With r²SCAN+rVV10, we obtain for HfBi₂O₄Se (P4/mmm) a formation energy of -2.08 eV per atom. Calculations on TaYN₃ (Pbam) with r2SCAN meta-GGA yield a formation energy of -1.39 eV per atom.